Calculations on fluorinated m-HfO2(001) with 7.6 bridging F/nm² with HSE06 ΔSCF on r²SCAN+rVV10 geometries (remark: its lab check passed, but had no case like this; one of several forms of this termination; the surface is metastable, as it has a lower form; its calibration, in a metal, may not carry over) yield an interior Hf 4f7/2 BE (depth ≈ 5 Å, vs. E_vac, one-point calibration to experiment) of 22.59 eV.